With optB88-vdW, we obtain for a (100)-oriented surface of Ni1 Te1 [I4/m] (13.6 Å slab) (remark: doubtful: it includes the strain energy of another functional's geometry) a surface formation energy of 0.89 J/m2.
With HSE06 hybrid DFT, we obtain for a (11-20)-oriented surface of Cu1 In1 Sn1 [R-3m] (4.5 Å slab) (remark: doubtful: it includes the strain energy of another functional's geometry) a surface formation energy of 0.60 J/m2.
Calculations on a (11-20)-oriented surface of Au1 Ni2 Sn4 [R-3m] (10.5 Å slab) with SevenNet-0 (machine-learned potential) yield a surface formation energy of 0.58 J/m2.
With DFT-LDA, we obtain for a (100)-oriented surface of Cd4 Pb1 Te5 [Imm2] (4.6 Å slab) (remark: doubtful: it includes the strain energy of another functional's geometry) a surface formation energy of 0.28 J/m2.
With HSEsol, we obtain for a (100)-oriented surface of Nb1 O4 Sr2 [I4/mmm] (8.0 Å slab) (remark: doubtful: it includes the strain energy of another functional's geometry) a surface formation energy of 0.98 J/m2.
With HSE12, we obtain for a (11-20)-oriented surface of C1 Rh1 Ti2 [R-3m] (8.9 Å slab) (remark: doubtful: it includes the strain energy of another functional's geometry) a surface formation energy of 2.50 J/m2.
Calculations on a (010)-oriented surface of Al1 In2 Sb3 [Cm] (11.5 Å slab) with HSE06 hybrid DFT (remark: doubtful: it includes the strain energy of another functional's geometry) yield a surface formation energy of 0.32 J/m2.
With HISS+SOC, we obtain for a (11-20)-oriented surface of Cu2 La1 O4 Y1 [P-3m1] (5.5 Å slab) (remark: doubtful: it includes the strain energy of another functional's geometry) a surface formation energy of 0.97 J/m2.
Calculations on a (100)-oriented surface of Ba1 Sr2 Zn4 [Immm] (8.8 Å slab) with r2SCAN+SOC (remark: doubtful: it includes the strain energy of another functional's geometry) yield a surface formation energy of 0.58 J/m2.
Calculations on a (100)-oriented surface of As2 U1 [P4/nmm] (3.9 Å slab) with DFT (PBEsol) yield a surface formation energy of 1.21 J/m2.
With HSE06 hybrid DFT, we obtain for a (110)-oriented surface of Nb1 Ti8 [I4/mmm] (12.3 Å slab) (remark: doubtful: it includes the strain energy of another functional's geometry) a surface formation energy of 1.87 J/m2.
With SevenNet-l3i5 (machine-learned potential), we obtain for a (11-20)-oriented surface of Mg1 O6 Ti3 [R-3] (7.7 Å slab) a surface formation energy of 1.12 J/m2.
With PET-MAD-S 1.6 (machine-learned potential), we obtain for a (100)-oriented surface of Pt5 Rh1 [Cmmm] (3.9 Å slab) a surface formation energy of 2.19 J/m2.
With DFT (PBEsol), we obtain for a (100)-oriented surface of Fe1 Nb5 [Cmmm] (4.5 Å slab) a surface formation energy of 2.33 J/m2.
Calculations on a (001)-oriented surface of Bi4 Pt2 Rh1 [C2/m] (12.1 Å slab) with PET-MAD-S 1.6 (machine-learned potential) yield a surface formation energy of 1.08 J/m2.
Calculations on a (100)-oriented surface of Al2 Ga1 N3 [C2/m] (12.3 Å slab) with DFT (PBEsol) yield a surface formation energy of 1.28 J/m2.